DFT results

splitting of CH3OH* into co-products CH3* and OH* on the (100) face of rhodium / rev-vdW-DF2 / C-O distance in the transition state (breaking bond): 1.87 Å / magnitude of the transition state's imaginary frequency (rigid slab): 590 cm-1 / net Bader charge on the adsorbate in the transition state: -0.12 e / zero-point correction to the forward barrier: -0.13 eV